First-principles data

compound, space group, theory, result
La2Ni4InP3, "P-4m2, tetragonal", DFT-r2SCAN, Drude plasma energy ħΩ_p 3.60 eV; square root of the mean-square Fermi velocity 4.21 ×10⁵ m/s; electrical resistivity times electron MFP 16.9 ×10⁻¹⁶ Ω m²; min. plasma freq. 2.87 eV; maximum plasma frequency 3.91 eV; resistivity × MFP along the best axis 14.5 ×10⁻¹⁶ Ω m²
Sr2TiPd3As4, P-4m2, DFT-r2SCAN, Drude plasma energy ħΩ_p 3.14 eV; square root of the mean-square Fermi velocity 4.82 ×10⁵ m/s; electrical resistivity times electron MFP 31.3 ×10⁻¹⁶ Ω m²; min. plasma freq. 0.29 eV; maximum plasma frequency 3.84 eV; resistivity × MFP along the best axis 21.0 ×10⁻¹⁶ Ω m²
LuNi, "Pnma, orthorhombic", DFT-r2SCAN, Drude plasma energy ħΩ_p 4.08 eV; square root of the mean-square Fermi velocity 4.55 ×10⁵ m/s; electrical resistivity times electron MFP 14.0 ×10⁻¹⁶ Ω m²; min. plasma freq. 3.05 eV; maximum plasma frequency 4.64 eV; resistivity × MFP along the best axis 10.5 ×10⁻¹⁶ Ω m²
La2SnSb4, P-4m2, r2SCAN+rVV10, Drude plasma energy ħΩ_p 3.43 eV; square root of the mean-square Fermi velocity 7.15 ×10⁵ m/s; electrical resistivity times electron MFP 33.0 ×10⁻¹⁶ Ω m²; min. plasma freq. 1.82 eV; maximum plasma frequency 4.00 eV; resistivity × MFP along the best axis 25.8 ×10⁻¹⁶ Ω m²
TlCuSnTe3, "P2_1/m, monoclinic", r2SCAN+rVV10, Drude plasma energy ħΩ_p 1.88 eV; square root of the mean-square Fermi velocity 3.22 ×10⁵ m/s; electrical resistivity times electron MFP 50.5 ×10⁻¹⁶ Ω m²; min. plasma freq. 1.38 eV; maximum plasma frequency 2.48 eV; resistivity × MFP along the best axis 32.1 ×10⁻¹⁶ Ω m²
FeRh3Ga2, P4/mmm, DFT-r2SCAN, Drude plasma energy ħΩ_p 4.28 eV; square root of the mean-square Fermi velocity 5.20 ×10⁵ m/s; electrical resistivity times electron MFP 17.7 ×10⁻¹⁶ Ω m²; min. plasma freq. 3.73 eV; maximum plasma frequency 4.53 eV; resistivity × MFP along the best axis 14.7 ×10⁻¹⁶ Ω m²
Nd3Ni6Si2, Im-3m, DFT-r2SCAN, Drude plasma energy ħΩ_p 1.37 eV; square root of the mean-square Fermi velocity 1.92 ×10⁵ m/s; electrical resistivity times electron MFP 58.4 ×10⁻¹⁶ Ω m²
Pd2AgAu3, "Fddd, orthorhombic", DFT-r2SCAN, Drude plasma energy ħΩ_p 6.07 eV; square root of the mean-square Fermi velocity 8.90 ×10⁵ m/s; electrical resistivity times electron MFP 12.3 ×10⁻¹⁶ Ω m²; min. plasma freq. 5.92 eV; maximum plasma frequency 6.20 eV; resistivity × MFP along the best axis 11.8 ×10⁻¹⁶ Ω m²
Y2Pd3CuSn4, "P-4m2, tetragonal", DFT-r2SCAN, Drude plasma energy ħΩ_p 5.14 eV; square root of the mean-square Fermi velocity 7.43 ×10⁵ m/s; electrical resistivity times electron MFP 14.2 ×10⁻¹⁶ Ω m²; min. plasma freq. 4.76 eV; maximum plasma frequency 5.32 eV; resistivity × MFP along the best axis 13.1 ×10⁻¹⁶ Ω m²
YRuCu, Cmcm, DFT-r2SCAN, Drude plasma energy ħΩ_p 4.35 eV; square root of the mean-square Fermi velocity 4.54 ×10⁵ m/s; electrical resistivity times electron MFP 12.6 ×10⁻¹⁶ Ω m²; min. plasma freq. 3.70 eV; maximum plasma frequency 5.29 eV; resistivity × MFP along the best axis 9.03 ×10⁻¹⁶ Ω m²
V5MoCr6, "Cmmm, orthorhombic", DFT-r2SCAN, Drude plasma energy ħΩ_p 5.28 eV; square root of the mean-square Fermi velocity 4.02 ×10⁵ m/s; electrical resistivity times electron MFP 7.98 ×10⁻¹⁶ Ω m²; min. plasma freq. 4.89 eV; maximum plasma frequency 5.87 eV; resistivity × MFP along the best axis 6.49 ×10⁻¹⁶ Ω m²
Ir5Zn2SiB2, "P4/mbm, tetragonal", DFT-r2SCAN, Drude plasma energy ħΩ_p 3.74 eV; square root of the mean-square Fermi velocity 7.29 ×10⁵ m/s; electrical resistivity times electron MFP 27.2 ×10⁻¹⁶ Ω m²; min. plasma freq. 3.08 eV; maximum plasma frequency 4.80 eV; resistivity × MFP along the best axis 17.6 ×10⁻¹⁶ Ω m²
Nb2MoGa2, "P4/mbm, tetragonal", DFT-r2SCAN, Drude plasma energy ħΩ_p 2.44 eV; square root of the mean-square Fermi velocity 3.36 ×10⁵ m/s; electrical resistivity times electron MFP 30.3 ×10⁻¹⁶ Ω m²; min. plasma freq. 2.16 eV; maximum plasma frequency 2.57 eV; resistivity × MFP along the best axis 29.0 ×10⁻¹⁶ Ω m²
Pt4CuZn5, "P4/mmm, tetragonal", DFT-r2SCAN, Drude plasma energy ħΩ_p 6.71 eV; square root of the mean-square Fermi velocity 10.0 ×10⁵ m/s; electrical resistivity times electron MFP 11.9 ×10⁻¹⁶ Ω m²; min. plasma freq. 6.23 eV; maximum plasma frequency 7.57 eV; resistivity × MFP along the best axis 10.4 ×10⁻¹⁶ Ω m²
LaMgRh, Pnma, DFT-r2SCAN, Drude plasma energy ħΩ_p 2.48 eV; square root of the mean-square Fermi velocity 3.17 ×10⁵ m/s; electrical resistivity times electron MFP 27.9 ×10⁻¹⁶ Ω m²; min. plasma freq. 1.92 eV; maximum plasma frequency 2.95 eV; resistivity × MFP along the best axis 19.4 ×10⁻¹⁶ Ω m²
Ba6Os2ON6, "R-3, rhombohedral", DFT-r2SCAN, Drude plasma energy ħΩ_p 0.61 eV; square root of the mean-square Fermi velocity 1.13 ×10⁵ m/s; electrical resistivity times electron MFP 162 ×10⁻¹⁶ Ω m²; min. plasma freq. 0.56 eV; maximum plasma frequency 0.70 eV; resistivity × MFP along the best axis 124 ×10⁻¹⁶ Ω m²
Zr4CoNiP2, "Pm, monoclinic", DFT-r2SCAN, Drude plasma energy ħΩ_p 2.16 eV; square root of the mean-square Fermi velocity 2.23 ×10⁵ m/s; electrical resistivity times electron MFP 25.4 ×10⁻¹⁶ Ω m²; min. plasma freq. 1.73 eV; maximum plasma frequency 2.57 eV; resistivity × MFP along the best axis 19.8 ×10⁻¹⁶ Ω m²
Ca6Au2S, "P2_1/c, monoclinic", DFT-r2SCAN, Drude plasma energy ħΩ_p 2.41 eV; square root of the mean-square Fermi velocity 3.24 ×10⁵ m/s; electrical resistivity times electron MFP 29.4 ×10⁻¹⁶ Ω m²; min. plasma freq. 2.18 eV; maximum plasma frequency 2.54 eV; resistivity × MFP along the best axis 26.6 ×10⁻¹⁶ Ω m²
Mg6CuZn, "I4/mmm, tetragonal", DFT-r2SCAN, Drude plasma energy ħΩ_p 7.50 eV; square root of the mean-square Fermi velocity 10.9 ×10⁵ m/s; electrical resistivity times electron MFP 10.0 ×10⁻¹⁶ Ω m²; min. plasma freq. 7.49 eV; maximum plasma frequency 7.51 eV; resistivity × MFP along the best axis 10.0 ×10⁻¹⁶ Ω m²
MoCr5Si2, "P-4m2, tetragonal", DFT-r2SCAN, Drude plasma energy ħΩ_p 4.26 eV; square root of the mean-square Fermi velocity 3.82 ×10⁵ m/s; electrical resistivity times electron MFP 10.5 ×10⁻¹⁶ Ω m²; min. plasma freq. 4.08 eV; maximum plasma frequency 4.61 eV; resistivity × MFP along the best axis 9.26 ×10⁻¹⁶ Ω m²
La2MgAl3, "P6_3/mmc, hexagonal", DFT-r2SCAN, Drude plasma energy ħΩ_p 3.00 eV; square root of the mean-square Fermi velocity 4.18 ×10⁵ m/s; electrical resistivity times electron MFP 24.5 ×10⁻¹⁶ Ω m²; min. plasma freq. 2.89 eV; maximum plasma frequency 3.21 eV; resistivity × MFP along the best axis 20.1 ×10⁻¹⁶ Ω m²
Ca3Mg2Zn, "Cmcm, orthorhombic", DFT-r2SCAN, Drude plasma energy ħΩ_p 3.18 eV; square root of the mean-square Fermi velocity 4.02 ×10⁵ m/s; electrical resistivity times electron MFP 21.2 ×10⁻¹⁶ Ω m²; min. plasma freq. 2.89 eV; maximum plasma frequency 3.38 eV; resistivity × MFP along the best axis 18.4 ×10⁻¹⁶ Ω m²
CaCo2GeN, "Cmcm, orthorhombic", DFT-r2SCAN, Drude plasma energy ħΩ_p 2.81 eV; square root of the mean-square Fermi velocity 3.59 ×10⁵ m/s; electrical resistivity times electron MFP 23.4 ×10⁻¹⁶ Ω m²; min. plasma freq. 2.41 eV; maximum plasma frequency 2.99 eV; resistivity × MFP along the best axis 20.2 ×10⁻¹⁶ Ω m²
Ca2GaBi2, "Cmc2_1, orthorhombic", r2SCAN+rVV10, Drude plasma energy ħΩ_p 2.97 eV; square root of the mean-square Fermi velocity 8.51 ×10⁵ m/s; electrical resistivity times electron MFP 51.1 ×10⁻¹⁶ Ω m²; min. plasma freq. 0.50 eV; maximum plasma frequency 5.08 eV; resistivity × MFP along the best axis 17.8 ×10⁻¹⁶ Ω m²
Cs2NaCaF6, "Fm-3m, cubic", DFT-r2SCAN, Drude plasma energy ħΩ_p 0.90 eV; square root of the mean-square Fermi velocity 0.57 ×10⁵ m/s; electrical resistivity times electron MFP 37.8 ×10⁻¹⁶ Ω m²; charge-current spin polarization Pj -100 %
Ca2Ga2Ge, "C2/m, monoclinic", DFT-r2SCAN, Drude plasma energy ħΩ_p 2.05 eV; square root of the mean-square Fermi velocity 3.73 ×10⁵ m/s; electrical resistivity times electron MFP 46.9 ×10⁻¹⁶ Ω m²; min. plasma freq. 1.53 eV; maximum plasma frequency 2.54 eV; resistivity × MFP along the best axis 32.5 ×10⁻¹⁶ Ω m²
Hf4Ru3Cu, Pmmm, DFT-r2SCAN, Drude plasma energy ħΩ_p 4.09 eV; square root of the mean-square Fermi velocity 4.83 ×10⁵ m/s; electrical resistivity times electron MFP 15.5 ×10⁻¹⁶ Ω m²; min. plasma freq. 3.63 eV; maximum plasma frequency 4.39 eV; resistivity × MFP along the best axis 14.0 ×10⁻¹⁶ Ω m²
TiAlSi, Cmcm, DFT-r2SCAN, Drude plasma energy ħΩ_p 4.42 eV; square root of the mean-square Fermi velocity 5.57 ×10⁵ m/s; electrical resistivity times electron MFP 15.2 ×10⁻¹⁶ Ω m²; min. plasma freq. 3.26 eV; maximum plasma frequency 5.41 eV; resistivity × MFP along the best axis 10.2 ×10⁻¹⁶ Ω m²
Hf6ON, "R-3, rhombohedral", DFT-r2SCAN, Drude plasma energy ħΩ_p 2.61 eV; square root of the mean-square Fermi velocity 3.58 ×10⁵ m/s; electrical resistivity times electron MFP 26.5 ×10⁻¹⁶ Ω m²; min. plasma freq. 2.27 eV; maximum plasma frequency 3.18 eV; resistivity × MFP along the best axis 19.1 ×10⁻¹⁶ Ω m²
Y4Ni11In20, "C2/m, monoclinic", DFT-r2SCAN, Drude plasma energy ħΩ_p 3.36 eV; square root of the mean-square Fermi velocity 4.68 ×10⁵ m/s; electrical resistivity times electron MFP 21.4 ×10⁻¹⁶ Ω m²; min. plasma freq. 1.86 eV; maximum plasma frequency 5.10 eV; resistivity × MFP along the best axis 9.56 ×10⁻¹⁶ Ω m²
Mn4Ni2GeSi, "P-4m2, tetragonal", DFT-r2SCAN, Drude plasma energy ħΩ_p 2.89 eV; square root of the mean-square Fermi velocity 3.02 ×10⁵ m/s; electrical resistivity times electron MFP 20.0 ×10⁻¹⁶ Ω m²; min. plasma freq. 2.73 eV; maximum plasma frequency 2.97 eV; resistivity × MFP along the best axis 18.9 ×10⁻¹⁶ Ω m²
LaMg6Cu6, Immm, DFT-r2SCAN, Drude plasma energy ħΩ_p 4.20 eV; square root of the mean-square Fermi velocity 4.88 ×10⁵ m/s; electrical resistivity times electron MFP 14.6 ×10⁻¹⁶ Ω m²; min. plasma freq. 3.96 eV; maximum plasma frequency 4.46 eV; resistivity × MFP along the best axis 13.1 ×10⁻¹⁶ Ω m²